First-principles data

## CoIrAgCu (Pmm2, No. 25)
SevenNet-0 (machine-learned potential) results
ΔE$_{f}$: 0.28 eV/atom

## ordered CdSnS$_{1.5}$Se$_{0.5}$ (R-3m, No. 166)
PBEsol results
ΔE$_{f}$: -0.48 eV/atom

## Pt$_{4}$Au$_{3}$Sn (I4/mmm, No. 139)
LDA results
remark: doubtful: it includes the strain energy of another functional's geometry
ΔE$_{f}$: -0.07 eV/atom

## Mn6Ge2P (P-62m), spins ferromagnetic
HSE06 results
remark: doubtful: it includes the strain energy of another functional's geometry
ΔE$_{f}$: 0.23 eV/atom

## GdMnRuPb$_{2}$ (I-4m2, No. 119)
SOGGA11 results
remark: doubtful: it includes the strain energy of another functional's geometry
ΔE$_{f}$: -0.08 eV/atom

## ordered InZr$_{0.5}$Ti$_{0.5}$F$_{5}$ (C2/m, No. 12)
r2SCAN results
remark: doubtful: it includes the strain energy of another functional's geometry
ΔE$_{f}$: -3.24 eV/atom

## Sn$_{5}$Ge$_{6}$C (P3m1, No. 156)
PET-OMAD-S (machine-learned potential) results
ΔE$_{f}$: 0.35 eV/atom

## MnPt$_{2}$Se$_{6}$ (C2/m, No. 12), in the ferromagnetic phase
rev-vdW-DF2 results
ΔE$_{f}$: -0.36 eV/atom

## c-Zr$_{3}$N$_{4}$ (I-43d, No. 220)
PET-OMat-S (machine-learned potential) results
ΔE$_{f}$: -1.58 eV/atom

## C4H4O2 (P21)
r2SCAN+D3(BJ) results
ΔE$_{f}$: -0.32 eV/atom

## SnPb$_{4}$S$_{5}$ (R-3m, No. 166)
MACE-MPA-0 (machine-learned potential) results
ΔE$_{f}$: -0.51 eV/atom

## Ta2WVO8 (P3m1)
r2SCAN+rVV10 results
ΔE$_{f}$: -2.33 eV/atom

## Ti$_{3}$Mo$_{5}$ (P4/mmm, No. 123)
r2SCAN+SOC results
ΔE$_{f}$: -0.12 eV/atom

## Ca2IrAlO6 (C2/m)
PBEsol results
remark: doubtful
ΔE$_{f}$: -2.34 eV/atom

## ordered NiWSi$_{1.5}$Ge$_{0.5}$ (P4mm, No. 99)
WC results
ΔE$_{f}$: -0.06 eV/atom

## BaSrCuP$_{2}$ (Cmc2$_{1}$, No. 36)
r2SCAN results
ΔE$_{f}$: -0.92 eV/atom

## K$_{4}$MgAsP (R3m, No. 160)
LDA results
remark: doubtful: it includes the strain energy of another functional's geometry
ΔE$_{f}$: -0.39 eV/atom

## NbZrCoSi2 (C2/m)
PET-OMat-S (machine-learned potential) results
ΔE$_{f}$: -0.79 eV/atom

## NpF4 (I41/amd)
SevenNet-0 (machine-learned potential) results
remark: doubtful: it relaxed to a cell whose proportions differ from the given one's by over 8%
ΔE$_{f}$: -3.35 eV/atom

## ordered Cd$_{0.8}$Mg$_{0.2}$Se (I-4, No. 82)
HSE06 results
ΔE$_{f}$: -0.89 eV/atom

## V$_{2}$Nb$_{2}$Ge$_{3}$ (R-3m, No. 166)
MACE-MPA-0 (machine-learned potential) results
ΔE$_{f}$: 0.04 eV/atom

## La$_{2}$SnBr$_{2}$ (R-3m, No. 166)
LDA+SOC results
remark: doubtful: it includes the strain energy of another functional's geometry
ΔE$_{f}$: -1.56 eV/atom

## FeCoB$_{2}$ (Pmc2$_{1}$, No. 26)
PBEsol results
ΔE$_{f}$: -0.45 eV/atom

## PtZn2Sn (P63/mmc)
r2SCAN+rVV10 results
remark: doubtful: it includes the strain energy of another functional's geometry
ΔE$_{f}$: -0.24 eV/atom

## PbMgS$_{2}$ (P3m1, No. 156)
PBEsol results
ΔE$_{f}$: -0.83 eV/atom

## KLaCl$_{4}$ (P4/mmm, No. 123)
r2SCAN results
ΔE$_{f}$: -2.60 eV/atom

## Sc$_{4}$SeS$_{4}$ (C2/m, No. 12)
PBEsol results
ΔE$_{f}$: -1.95 eV/atom

## Ti4GaSiC2 (P-6m2)
r2SCAN+SOC results
ΔE$_{f}$: -0.89 eV/atom

## MnCr$_{3}$Pt$_{12}$ (Im-3m, No. 229)
WC results
remark: doubtful: it includes the strain energy of another functional's geometry
ΔE$_{f}$: -0.27 eV/atom

## Ag$_{2}$SrO$_{2}$ (P-3m1, No. 164)
BLYP results
ΔE$_{f}$: -1.26 eV/atom

## WPt$_{4}$ (I4/m, No. 87)
SCAN results
remark: doubtful: it includes the strain energy of another functional's geometry
ΔE$_{f}$: -0.32 eV/atom

## Ba$_{2}$FeTaO$_{6}$ (Fm-3m, No. 225), P4/mmm atomic arrangement with 100% mixed pairs
r2SCAN results
remark: not the ground state
ΔE$_{f}$: -2.95 eV/atom